Computed values

According to rev-vdW-DF2//r²SCAN+rVV10, the reaction O-TaCl4* + GeH4 → O-TaHCl3* + GeH3Cl (ligand swap with a co-reactant; following O-H* + TaCl5 → O-TaCl4* + HCl; the grafted Ta is bonded to one O and one OH of the surface) on SiO$_{2}$(101) surface (α-cristobalite) bearing 4.9 OH/nm² as single silanols (1.63 nm² cell) (remark: not checked against measurements) has a reactant adsorption energy (negative if bound) of -0.25 eV, an E(separated products) − E(separated reactants) of 0.89 eV, a reaction energy from separated reactants to separated products, best site found of 0.72 eV, a pre-desorption reaction energy, from separated reactants to adsorbed products of 0.50 eV and a product desorption energy of 0.38 eV.
According to HSE06-D3(BJ)//r²SCAN+rVV10, the etch step (*Si)GeCl3 + Cl(g) → *Si• + GeCl4(g) (Cl• breaking the last Ge-Si back bond, from the Ge side) on Si(111) covered by 1 ML H (one per top Si atom) (1.15 nm² cell) (remark: not checked against measurements; without the halogen atom's spin-orbit coupling) has a reactant adsorption energy before reaction (negative means binding) of -0.24 eV and an energy of reaction between the separated reactants and the separated products of -0.66 eV.
According to rev-vdW-DF2//r²SCAN+rVV10, the reaction SiH3CH3(g) → SiH3* + CH3* (dissociative adsorption; SiH3 goes to the Ge atom and CH3 to the Si atom) at neighbouring atoms of two dimers in one row (bare Si and bare Ge) on otherwise H-covered Si(001)-2×1 (2.36 nm² cell) (remark: not checked against measurements) has a reactant adsorption energy (negative if bound) of -0.67 eV and a reaction energy ΔE, separated reactants → product of -2.27 eV.
At the RPBE//r²SCAN+rVV10 level, the etch step *Si + *NH2 + HCl(g) → *Si-Cl + NH3(g) (HCl turning NH2 into NH3; once the site has reacted with 2 HCl) on bare β-Si3N4(0001) (1.50 nm² cell) (remark: not checked against measurements; the surface is metastable, as it has a lower form) shows an E$_{ads}$ of the reactant (negative if bound) of -0.13 eV, a net energy change from isolated reactants to isolated products of -0.42 eV, an energy change on forming the adsorbed products from the separated reactants of -1.52 eV and a desorption energy of the gas-phase product of 1.10 eV.
At the rev-vdW-DF2//r²SCAN+rVV10 level, the reaction SiH3Cl(g) → SiH2Cl* + H* (dissociative adsorption) at neighbouring atoms of two dimers in one row (bare Ge and bare Ge) on bare Ge(001)-2×1 surface (2.56 nm² cell) (remark: not checked against measurements) shows a reactant adsorption energy (negative if bound) of -0.33 eV and a reaction energy ΔE, separated reactants → product of -1.04 eV.
At the HSE06-D3(BJ)//r²SCAN+rVV10 level, the reaction CH3(g) + H* → CH4(g) (abstraction by a radical) at a surface Si atom on H-covered (11$\bar{2}$0) surface of 4H-SiC (1.07 nm² cell) (remark: not checked against measurements) shows a reactant adsorption energy (negative if bound) of -0.17 eV, an E(separated products) − E(separated reactants) of -0.81 eV, a pre-desorption reaction energy, from separated reactants to adsorbed products of -0.98 eV and a product desorption energy of 0.17 eV.
According to RPBE//r²SCAN+rVV10, the ligand transfer F* + SiCl2(CH3)2 → Cl* + SiFCl(CH3)2, which hands Cl to the added Zr atom (originally bonded to 6 F) on β-ZrF4(100) with one added ZrF4 unit (1.54 nm² cell) (remark: not checked against measurements) has a reactant adsorption energy before reaction (negative means binding) of 0.13 eV, an energy of reaction between the separated reactants and the separated products of 0.14 eV, an energy of the adsorbed product state with respect to the separated reactants of 0.12 eV, an E$_{des}$ of the gaseous product of 0.02 eV and a reaction energy with the surface in its lowest-energy configuration found, separated reactants to separated products of -0.05 eV.